Simulation summary

Crystal & Symmetry & Case & Method & Remark & Si-29 contact hyperfine constant [MHz] & ²⁹Si anisotropic HFCC A$_{aniso}$ (A∥ = A$_{iso}$ + 2A_aniso) [MHz] \\
\hline
Si & - & interstitial Cr atom, charge +1, spin 5/2, about Td symmetry, nucleus: Si with 4 Si at 2.35 to 2.36 Å, 5.95 Å from the atom with the most spin, mean of 12 alike & HSE06 & the isotropic part lacks core polarization & -1.12 & -0.14 \\
4H-SiC & - & interstitial H atom adjacent to a substitutional P impurity at the C site, 4H polytype, charge +1, spin 1/2, on the hexagonal site of C, about Cs symmetry, nucleus: Si with 3 C at 1.85 to 1.86 Å and 1 P at 2.18 Å, 3.88 Å from the atom with the most spin & r2SCAN on HSE06 geometries & this charge is never the stable one; the isotropic part lacks core polarization & -82.2 & -16.9 \\
beta-Si$_3$N$_4$ & - & substitutional Mn impurity at the Si site, charge -2, spin 5/2, about Cs symmetry, nucleus: Si with 4 N at 1.64 to 1.75 Å, 2.94 Å from the atom with the most spin, mean of 3 alike & r2SCAN on HSE06 geometries & the isotropic part lacks core polarization & -4.13 & -0.49 \\
alpha-quartz SiO2 & P3221 & Cr on Si's site, charge -2, spin 2, about C2 symmetry, nucleus: Si with 4 O at 1.55 to 1.65 Å, 3.12 Å from the atom with the most spin, mean of 2 alike & r2SCAN on HSE06 geometries & the isotropic part lacks core polarization & -3.76 & -0.54 \\